Calculated properties

1. CrCuSi₂Te₆ (space group #146): r²SCAN+D3(BJ) formation energy per atom -0.14 eV/atom
2. BeSe₂Zn (space group #122): HSE06 formation energy per atom -0.89 eV/atom
3. BaGeHIn (space group #156): PET-OMAD-S (machine-learned potential) formation energy per atom -0.48 eV/atom
4. Ga₂NiV (space group #123): r²SCAN formation energy per atom -0.31 eV/atom
5. YV2Al4 (space group I4/mmm): HSE06 (remark: doubtful: it includes the strain energy of another functional's geometry) formation energy per atom -0.42 eV/atom
6. Ga₄Pt₂Sc (space group #166): HSE06 formation energy per atom -0.88 eV/atom
7. ordered ZnSe₀.₂₅Te₀.₇₅ (space group #121): GGA-PBEsol formation energy per atom -0.46 eV/atom
8. Ga2Se2Te (space group R3m): r²SCAN+rVV10 formation energy per atom -0.40 eV/atom
9. Ti2AuH2 (space group I4/mmm): r²SCAN+rVV10 formation energy per atom -0.49 eV/atom
10. BiInO₄ (space group #63): HSE06 formation energy per atom -0.89 eV/atom
11. B₄InTi₃ (space group #47): HSE06 formation energy per atom -0.83 eV/atom
12. AgCIrSr₂ (space group #123): MS0 (remark: doubtful: it includes the strain energy of another functional's geometry) formation energy per atom -0.14 eV/atom
13. C₃Ti₄V₂ (space group #157): mBEEF formation energy per atom -0.59 eV/atom
14. Al₉NbTa₂ (space group #69): r²SCAN-L formation energy per atom -0.39 eV/atom
15. AlAuHf (space group #187): HSE06 formation energy per atom -0.59 eV/atom
16. F₆OsRb (space group #166): vdW-DF-C09 formation energy per atom -2.35 eV/atom